Simulation summary

According to MACE-MPA-0 (machine-learned potential), dipotassium disulfide in Immm has an average volume per atom of 33.8 Å³ per atom.
According to r2SCAN meta-GGA, Al2PAs in P-4m2 has an average volume per atom of 21.6 Å³ per atom.
At the MACE-MPA-0 (machine-learned potential) level, intermetallic IrCuAl₂ in P6̄m2 shows an average volume per atom of 14.0 Å³ per atom.
At the GGA-PBEsol level, intermetallic CaAg₄Zn₂ in I4/mmm shows an average volume per atom of 17.8 Å³ per atom.
According to vdW-DF3-opt1, AgCd2AlS4 in I-42m has an average volume per atom of 22.9 Å³ per atom.
At the GGA-PBEsol level, MgCdSSe in P3m1 (under biaxial strain of -0.5% in the (0001) plane) shows an average volume per atom of 25.2 Å³ per atom.
At the GGA-PBEsol level, the strontium iron oxide Sr₃FeO in Pm3̄m shows an average volume per atom of 25.7 Å³ per atom.
According to GGA-PBEsol, the bismuth scandium sulfide BiScS₃ in P2₁/m (remark: doubtful: two programs disagree under PBEsol) has an average volume per atom of 24.7 Å³ per atom.
At the PET-OMat-S (machine-learned potential) level, intermetallic Co₂NiIn₂ in R3m shows an average volume per atom of 14.9 Å³ per atom.
At the r2SCAN+D3(BJ) level, tellurium disulfide in R3̄m (under biaxial strain of -2% in the (0001) plane) shows an average volume per atom of 24.2 Å³ per atom.
According to GGA-PBEsol, the cesium magnesium cadmium phosphide CsMg₂Cd₂P₃ in R3̄m has an average volume per atom of 24.7 Å³ per atom.
At the r2SCAN+SOC level, Nb2V3Al in R-3m (-1.2% biaxial strain in the (11-20) plane) shows an average volume per atom of 15.0 Å³ per atom.
According to HSE06 hybrid DFT, Ca₂Pd₄SiGeSb₂ in Amm2 has an average volume per atom of 20.3 Å³ per atom.
According to PET-OMat-S (machine-learned potential), InGa₃P₂Sb₂ in C2 has an average volume per atom of 26.4 Å³ per atom.
According to PET-MAD-S 1.6 (machine-learned potential), the zirconium niobium antimonide ZrNbSb in I4/mmm (under biaxial strain of +1% in the (100) plane) has an average volume per atom of 21.2 Å³ per atom.
At the r2SCAN meta-GGA level, RbBr2 in C2/m shows an average volume per atom of 40.6 Å³ per atom.
At the HSE06 hybrid DFT level, intermetallic Ir₂SnPb₃ in Pn3̄m shows an average volume per atom of 23.3 Å³ per atom.
At the HSE06 hybrid DFT level, intermetallic TaW₂Cr in Imm2 shows an average volume per atom of 15.2 Å³ per atom.
At the r2SCAN meta-GGA level, RbPtO₆I in P312 (under biaxial strain of -1.6% in the (112̄0) plane) shows an average volume per atom of 16.2 Å³ per atom.
According to optB88-vdW, intermetallic Ba₂Ca₈ZnCd in I4/mmm has an average volume per atom of 39.3 Å³ per atom.
According to r2SCAN meta-GGA, RbLiTeBr6 in P312 has an average volume per atom of 36.8 Å³ per atom.
According to SevenNet-l3i5 (machine-learned potential), Ba2PdO4 in Cmmm has an average volume per atom of 20.3 Å³ per atom.
At the SG4 level, intermetallic In₃BiPt in Cm shows an average volume per atom of 26.0 Å³ per atom.
At the OFR2 level, the magnesium copper phosphide MgCuP in P6₃mc shows an average volume per atom of 14.7 Å³ per atom.